With PBEsol, we obtain for a (10-10)-cut slab of NiCdSn2 (thickness ≈ 7 Å, indices referred to the ordered cell, Ga substituted for the outermost Sn) a D(E) averaged from about 0.2 eV below to about 0.2 eV above EF of 0.427 states/eV per atom.
With PBEsol, we obtain for a FeIrAl2(110) slab (#225) (6.2 Å thick film) a D(E) averaged from about 0.2 eV below to about 0.2 eV above EF of 1.115 states/eV per atom, a spin polarisation near the Fermi level of -67.01 % and a maximum atom-resolved spin moment of 1.981 μB.
Calculations on HfNi2Si2 (I4/mmm) with r2SCAN yield a D(E) averaged from about 0.2 eV below to about 0.2 eV above EF of 0.491 states/eV per atom.
With r2SCAN, we obtain for an α-aluminum(001) slab (22.1 Å thick film) a D(E) averaged from about 0.2 eV below to about 0.2 eV above EF of 0.352 states/eV per atom.
Calculations on a (100)-cut slab of AlCu (thickness of about 9 Å, with substitution of the outermost Al by Ni) with PBEsol yield a D(E) averaged from about 0.2 eV below to about 0.2 eV above EF of 0.504 states/eV per atom.
With PBE, we obtain for Si2CGe (#156) a D(E) averaged from about 0.2 eV below to about 0.2 eV above EF of 0.187 states/eV per atom.
With r2SCAN, we obtain for an Ag3In(10-10) slab (#164) (5.2 Å thick film) (remark: doubtful) a D(E) averaged from about 0.2 eV below to about 0.2 eV above EF of 0.346 states/eV per atom.
Calculations on a W2MoSi6(100) slab (#12) (7.9 Å thick film) with PBEsol yield a D(E) averaged from about 0.2 eV below to about 0.2 eV above EF of 0.570 states/eV per atom.
With PBEsol+D3(BJ), we obtain for the (100) surface of AgInCuSn (Pmn21) (6.2 Å film) (remark: doubtful) a D(E) averaged from about 0.2 eV below to about 0.2 eV above EF of 0.445 states/eV per atom.
Calculations on an Au3AgIn(11-20) slab (#156) (4.6 Å thick film) with LDA (remark: doubtful) yield a D(E) averaged from about 0.2 eV below to about 0.2 eV above EF of 0.292 states/eV per atom.
Calculations on Sr2SnBiP2 (#99) with r2SCAN (remark: doubtful) yield a D(E) averaged from about 0.2 eV below to about 0.2 eV above EF of 0.259 states/eV per atom.
Calculations on a CoNiSi4(11-20) slab (#166) (7.5 Å thick film) with WC yield a D(E) averaged from about 0.2 eV below to about 0.2 eV above EF of 0.378 states/eV per atom.
With WC, we obtain for a Pt2Pd3(100) slab (#12) (4.0 Å thick film) a D(E) averaged from about 0.2 eV below to about 0.2 eV above EF of 1.865 states/eV per atom.
Calculations on a Ti2MoSi6(001) slab (#21) (13.0 Å thick film) with PBEsol yield a D(E) averaged from about 0.2 eV below to about 0.2 eV above EF of 0.610 states/eV per atom.
With PBE, we obtain for the (001) surface of monoclinic CoSb2 (P21/c) (5.8 Å film) a D(E) averaged from about 0.2 eV below to about 0.2 eV above EF of 0.663 states/eV per atom.
With PBE+rVV10L, we obtain for TiSeTe (#156) a D(E) averaged from about 0.2 eV below to about 0.2 eV above EF of 0.423 states/eV per atom and an avg. Fermi velocity vF of 3.897 10⁵ m/s.
Calculations on CsCl-type LiAg (#221) with PBE yield a D(E) averaged from about 0.2 eV below to about 0.2 eV above EF of 0.292 states/eV per atom.
Calculations on a Na2CdPb(110) slab (#216) (8.0 Å thick film) with LDA yield a D(E) averaged from about 0.2 eV below to about 0.2 eV above EF of 0.499 states/eV per atom.
With vdW-DF-cx, we obtain for the (110) surface of YInN2 (P4/mmm) (7.2 Å film) (remark: doubtful) a D(E) averaged from about 0.2 eV below to about 0.2 eV above EF of 0.093 states/eV per atom.
Calculations on a (111) film of CoSi2 (about 9 Å thick) with r2SCAN yield a D(E) averaged from about 0.2 eV below to about 0.2 eV above EF of 0.660 states/eV per atom.
Calculations on the (001) surface of rock-salt ZrC (Fm-3m) (9.4 Å film) with PBE yield a D(E) averaged from about 0.2 eV below to about 0.2 eV above EF of 0.160 states/eV per atom.
With PBE, we obtain for a ZrNb3C4(11-20) slab (#166) (4.8 Å thick film) a D(E) averaged from about 0.2 eV below to about 0.2 eV above EF of 0.607 states/eV per atom.
Calculations on a fcc rhodium(001) slab (5.7 Å thick film) with PW91 yield a D(E) averaged from about 0.2 eV below to about 0.2 eV above EF of 1.602 states/eV per atom.
With PBEsol, we obtain for a delta′-dititanium nitride(110) slab (#141) (5.8 Å thick film) a D(E) averaged from about 0.2 eV below to about 0.2 eV above EF of 0.994 states/eV per atom.
With PBE, we obtain for a (001) film of Co (about 12 Å thick, with Cu for the outermost Co) a D(E) averaged from about 0.2 eV below to about 0.2 eV above EF of 1.023 states/eV per atom, a spin polarisation near the Fermi level of -68.76 % and a maximum atom-resolved spin moment of 1.758 μB.
Calculations on a CoPd2Ni(110) slab (#25) (6.4 Å thick film) with PBEsol yield a D(E) averaged from about 0.2 eV below to about 0.2 eV above EF of 1.315 states/eV per atom, a spin polarisation near the Fermi level of -71.79 % and a maximum atom-resolved spin moment of 2.040 μB.
Calculations on a WMo2(10-10) slab (#164) (3.8 Å thick film) with r2SCAN yield a D(E) averaged from about 0.2 eV below to about 0.2 eV above EF of 0.961 states/eV per atom.
Calculations on a LaRu2P2(101) slab (#139) (3.8 Å thick film) with PBEsol yield a D(E) averaged from about 0.2 eV below to about 0.2 eV above EF of 1.181 states/eV per atom.
Calculations on a (10-10) film of MoP (about 14 Å thick, with C for the outermost P) with BLYP yield a D(E) averaged from about 0.2 eV below to about 0.2 eV above EF of 0.584 states/eV per atom.
With r2SCAN, we obtain for the (100) surface of Ru3Pt (Imm2) (5.4 Å film) a D(E) averaged from about 0.2 eV below to about 0.2 eV above EF of 1.430 states/eV per atom.
With PBEsol+D3(BJ), we obtain for a two-dimensional structure of GaSbTe3 (#160) (number of layers: 2) (remark: doubtful) a D(E) averaged from about 0.2 eV below to about 0.2 eV above EF of 0.290 states/eV per atom.
Calculations on a fluorite-type lutetium dihydride(111) slab (14.5 Å thick film) with revPBE yield a D(E) averaged from about 0.2 eV below to about 0.2 eV above EF of 0.160 states/eV per atom.